DFT results

Formula	Symmetry	Functional	Result
Mg8AgZn2	C2/m	DFT (r2SCAN)	average partial charge on magnesium by Bader partitioning 1.34 e; average partial charge on silver by Bader partitioning -3.70 e; average partial charge on zinc by Bader partitioning -3.50 e
KInSnCl4	I4mm	r2SCAN+rVV10 shifted to the HSE06 gap	ordinary index n_o at 589 nm (E ⊥ c) 2.68; refractive index along the c axis at 589 nm 2.12
Ba4Ge2O	P21/m	DFT (r2SCAN)	E_f -1.18 eV per atom
Mg3Rh13	Amm2	DFT (r2SCAN)	E_f -0.14 eV per atom
La2MgZn3Ge4	P-4m2	DFT (r2SCAN)	nearest-neighbour Zn–Ge distance 2.46 Å; nearest-neighbour Mg–Ge distance 2.67 Å; nearest-neighbour La–Ge distance 3.27 Å
SnSb6Te10	R-3m	r2SCAN+rVV10 shifted to the HSE06 gap	calculated absorption onset energy minus bandgap 0.14 eV; direct optical absorption onset E_onset at 10 μm⁻¹ 0.90 eV; direct optical absorption coefficient α at λ = 589 nm 120 per μm; ideal solar conversion efficiency of a 0.5 micron thick PV cell without phonon-assisted absorption 9.3 %
La4Ni3Ga	Pmm2	DFT (r2SCAN)	CIELAB lightness L* 79; a* (CIELAB colour) 0.00; b* coordinate in CIELAB colour space -2; C* 2
CaMn2O(PO4)2	Pnma	hybrid DFT (HSE06)	calculated VBM–CBM gap 1.86 eV
Te2S3Cl	P-1	hybrid DFT (HSE06)	calculated E_g (direct) 1.84 eV; calculated band gap with SOC 1.67 eV; calculated minimum direct band gap with spin-orbit coupling 1.81 eV
Pd3Cu4Ag	I4/mmm	DFT (r2SCAN)	CIELAB lightness L* 83; a* (CIELAB colour) 0.00; b* coordinate in CIELAB colour space 6; C* 6
YbAg2Se2	P-3m1	DFT (r2SCAN)	optical absorption per unit volume of a small spherical particle in water between 400 and 700 nm 5.8 μm²/μm³; optical absorption per unit volume of a small spherical particle in water between 700 and 1350 nm 3.8 μm²/μm³
Rb2CuBr3Cl	Immm	r2SCAN+rVV10	copper site moment 0.46 Bohr magnetons; chlorine site moment 0.08 Bohr magnetons